[r2SCAN, with a whole hole] Hf29MnN40 in C2/m, monoclinic, element: Mn, hole: whole: first-inflection energy of the manganese K absorption edge with a full 1s core hole = 6552.7 eV, position of the first Mn K-edge XANES peak (full core hole) = 6560.8 eV, absorption cross-section at the first Mn K-edge peak with a full core hole = 0.0627 Mb, Mn K-edge XAS energy at maximum intensity, E_max (FCH) = 6560.8 eV